DFT results

DD-PBE0 on HSE06 geometries gives Bi on Y's site in cubic Y2O3 [Ia-3] (charge -3, spin 1/2, on the Y site with 6 O at a mean 2.28 Å, about C1 symmetry) (remark: this charge is never the stable one) a net spin on all the Bi atoms of 0.49 electrons, a net spin on all the O atoms of 0.38 electrons and a net spin on all the Y atoms of 0.13 electrons.
r2SCAN+rVV10 gives a surface O atom (bonded to Ta, and to Al of the adsorbate; 0.2 Å below the adsorbate-free surface's top heavy atom) beside the adsorbed product of the step O-H* + O-AlMeCl* → (O)2AlCl* + CH4 (earlier: AlMe2Cl monomer binds at O-H and loses Me as CH4) on amorphous Ta$_2$O$_5$ surface with OH at an areal density of 4.7 nm⁻² (coverage 0.79 per nm²) (remark: one small patch, and a learned potential made the glass; the surface is metastable, as it has a lower form; the product may have lower forms) a bond length O-Ta of 1.89 Å and a bond length O-Al (to the adsorbate) of 1.75 Å.
PBEsol on rescaled r2SCAN geometries predicts that a freestanding (111) thin film (t = 5 nm) of gold [#225] (21 atomic layers) has a density of states at the Fermi level of 0.287 states/(eV atom).
r2SCAN with HSE06 band edges gives substitutional Bi on the Y site in YAG (YAG) [#230] (remark: a further charge may be stable) a highest stable charge of 2 e and a lowest stable charge of 0.00 e.